With ωB97X-D3(BJ), we obtain for the transition state of the gas-phase oxygen transfer RuCl2(CO)2 + N2O → RuOCl2(CO)2 + N2 (singlet path) a length of the breaking N–O bond of 1.63 Å, an order of the breaking nitrogen-oxygen bond from Mayer analysis of 0.49, a forming Ru–O bond length of 1.89 Å and a Mayer bond order between the bond-forming Ru and O atoms of 0.90.
With ωB97X-D3(BJ), we obtain for the precursor complex of the gas-phase O-atom transfer RhCl(PF3)2 + N2O → RhOCl(PF3)2 + N2 (singlet) a d(N–O) for the bond broken by the reaction of 1.20 Å, a nitrogen-oxygen bond order from Mayer analysis for the bond that the reaction breaks of 1.43, a r_Rh–O (bond formed during the reaction) of 2.28 Å and a Rh-O Mayer bond order (bond formed by the reaction) of 0.20.
With ωB97X-D3(BJ), we obtain for the transition state of the gas-phase oxygen transfer MoCp(CO)(NO) + N2O → MoOCp(CO)(NO) + N2 (reaction path with spin multiplicity 1) a length of the breaking N–O bond of 1.51 Å, an order of the breaking nitrogen-oxygen bond from Mayer analysis of 0.60, a forming Mo–O bond length of 2.07 Å and a Mayer bond order between the bond-forming Mo and O atoms of 0.95.